Calculated properties

DFT-HSE06 predicts that NaMgHSe (R-3m, No. 166) has a theoretical energy band gap of 4.0 eV.
DFT-r2SCAN gives Zr6FeCu (I4/mmm) a magnetization M of 0.0 Bohr magnetons per atom.
DFT-r2SCAN predicts that Sc6CrSb2 (P-62m, No. 189) has an interband imaginary permittivity ε″ at 0.5 eV of 23, an interband imaginary permittivity ε″ at 0.75 eV of 25, an interband imaginary permittivity ε″ at 1 eV of 25, an interband imaginary permittivity ε″ at 1.25 eV of 29, an interband imaginary permittivity ε″ at 1.5 eV of 21 and an interband imaginary permittivity ε″ at 2 eV of 14.
DFT-r2SCAN gives SmAgSi (P-62m) an absorptance averaged over the solar spectrum in the opaque limit of 51 %, a T_vis of a 10 nm film of 23 %, a spectral extent of optical hyperbolicity of 0.00 eV and an average interband dielectric loss factor ε″ over the 800–2500 nm band of 20.